Computed values

We ran HSE06 on Cr on Ga's site in zinc-blende GaAs (F-43m) (neutral, 3 unpaired electrons) (remark: rough, as its electronic state depends on the k-points; rough, as an atom is too loosely held to be harmonic) and found that its k_stretch(Cr–As) for the 4 nearest As atoms is 6.0 eV/Å².